crystal & symmetry & case & theory & remark & substitution energy [eV] \\
\hline
gamma-magnesium orthosilicate & - & Ir substitutional on Mg, 1/8 substitution & r2SCAN meta-GGA & - & 7.62 \\
Bi2O6Sr & P-31m & S substitutional on O, 1/18 substitution & HSE06 hybrid DFT & - & 1.95 \\
Al8ScV4 & I4/mmm & Zn substitutional on Al (10-fold site), 1/16 substitution & r2SCAN meta-GGA & - & 0.67 \\
Ba6Mg7 & R-3m & In substitutional on Mg (3-fold site), 1/14 substitution & DFT-LDA & doubtful: it includes the strain energy of another functional's geometry & -0.87 \\
rhombohedral antimony & - & substitutional Ti, 1/32 substitution & HSE06 hybrid DFT & - & 1.02 \\
Al5Mo & P6_322 & Sb substitutional on Mo, 1/8 substitution & mBEEF & doubtful: it includes the strain energy of another functional's geometry & 4.05 \\
magnesium cyanamide & R-3m & Mn substitutional on Mg, 1/8 substitution & GAM & - & 1.20 \\
D022 Pd3Ta & - & In substitutional on Pd (site 1 of 2), 1/27 substitution & r2SCAN meta-GGA & - & 0.67 \\